Simulation summary

crystal	space group	case	functional	remark	result
AlB2-type MnB2	P6/mmm	at 600 K	r²SCAN	metallic, and in good metals electrons carry most of the heat; by PBEsol, their part is 27 W/(m K) at 300 K; the lattice part leaves out scattering by electrons, so may be too high	κ$_L$ 31 W/(m K); lattice thermal conductivity without isotope scattering 34 W/(m K); κ$_{ph}$ with boundary scattering for 100 nm grains 20 W/(m K); lattice thermal diffusivity 6.8 mm²/s; isochoric heat capacity per unit volume 4.60 MJ/(m³ K); specific-heat-weighted anharmonic phonon linewidth in percent of frequency 1.2
WTeSe	P$\bar{6}$m2, No. 187	temp. 600 K	r2SCAN+rVV10	-	median heat-carrier speed in the least thermally conductive direction 1.3 km/s; median τ$_{ph}$ (heat carriers, lowest-κ direction) 53 ps